DFT results

According to hybrid DFT (HSE06), tantalum replacing niobium (Ta_Nb) in Nb3 Sb2 Te5 in I-43m, No. 217 (1 out of 12) has a calculated max. energy gap near EF of 1.243 eV and a calculated electronic gap between occupied and empty levels of 1.243 eV.
According to DFT (r2SCAN), intermetallic HfZrMoZn in F-43m, No. 216 has a calculated bandgap of 0.00 eV.
At the SevenNet-0 (machine-learned potential) level, MgRh2Zn3 in P21/m shows a lowest ω_opt(Γ) (< 0 if imaginary) of 47.47 cm-1.
According to DFT-PBEsol, a neutral Al vacancy (site 1 of 4) in Ga3Al4As7 in Cm (28-atom cell, from the pure elements) (remark: doubtful) has an E_f of 3.75 eV.
At the DFT-PBEsol level, gold replacing platinum (Au_Pt) in L12 Fe3Pt in Pm-3m, No. 221 (1 out of 8) shows a substitution energy E_sub of 0.73 eV.
According to N12, La2Co2O5 in C2/c has a near-Fermi-level density of states (DOS, window half-width ≈ 0.4 eV) of 0.649 states/eV per atom, a spin polarization near EF of -71.52 % and a largest atomic spin magnetic moment of 1.952 μB.
At the r2SCAN+D3(BJ) level, Cr substituting for Se (site 2 of 2) in gamma-InSe in R3m (1 in 14) shows a total magnetic moment per cell of 4 μB and a largest atomic spin magnetic moment of 4.132 μB.
According to DFT (r2SCAN), a neutral fluorine self-interstitial (F_i) in PbReF6 (lead rhenium fluoride) in R-3, No. 148 (32-atom cell, μi = μi(pure element)) (remark: doubtful) has an E_f of -2.36 eV.
According to DFT (r2SCAN), Cd substituting for Mn in KMnF3 in Pnma (1 in 8) (remark: not the ground state; doubtful: two programs disagree under PBEsol) has a calculated max. energy gap near EF of 1.898 eV and a calculated electronic gap between occupied and empty levels of 1.898 eV.
According to hybrid DFT (HSE06), indium replacing zinc (In_Zn) (site 1 of 3) in Mg3CdZn4O8 (magnesium cadmium zinc oxide) in C2, No. 5 (1 out of 8) has a calculated max. energy gap near EF of 2.761 eV and a calculated electronic gap between occupied and empty levels of 0.000 eV.
At the hybrid DFT (HSE06) level, copper replacing cobalt (Cu_Co) in B6 Co4 O13 in I-43m, No. 217 (1 out of 8) (remark: not the ground state) shows a calculated max. energy gap near EF of 2.664 eV, a calculated electronic gap between occupied and empty levels of 1.839 eV, a total magnetic moment per cell of 22 μB and a largest atomic spin magnetic moment of 2.626 μB.
According to PBEsol+SOC, the (11-20) facet of FrKCl2 (francium potassium chloride) in R-3m, No. 166 (7.0 Å thin film) has a γ_surf of 0.22 J/m².
At the DFT (r2SCAN) level, a sheet of CuNb2Se6 shows a near-Fermi-level density of states (DOS, window half-width ≈ 0.4 eV) of 0.347 states/eV per atom.
At the hybrid DFT (HSE06) level, Fr2NiH4 in I4/mmm shows a formation enthalpy of -0.22 eV atom⁻¹.
At the SevenNet-0 (machine-learned potential) level, FeCo4 in P-6m2 shows an elastic stiffness c44 of 40.72 GPa and a Poisson's ratio (Hill) of 0.341.
According to DFT-PBEsol, the (10-10) facet of intermetallic MgPd3Cu2 in P-3m1, No. 164 (14.7 Å thin film) has a near-Fermi-level density of states (DOS, window half-width ≈ 0.2 eV) of 0.271 states/eV per atom.